Calculated properties

formula	space group	theory	result
LiCd$_2$Al$_5$Te$_{10}$	I-4, No. 82	the study of doping limits (r2SCAN+rVV10, against HSE06's band edges)	p-type doping limit above the valence-band top 0.88 eV; n-type doping limit below the conduction-band bottom 1.12 eV; lower doping limit 0.88 eV
ScAlSe3	C2/m	HSE06 hybrid DFT	calculated band gap 1.94 eV